Calculated properties

1. IrMn2O4 in P2/m: DFT-PBEsol magnetic moment 1.29 μB/atom
2. CoNi5 in P4/mmm, +0.5% biaxial strain in the (001) plane: r2SCAN-L magnetic moment 0.81 μB/atom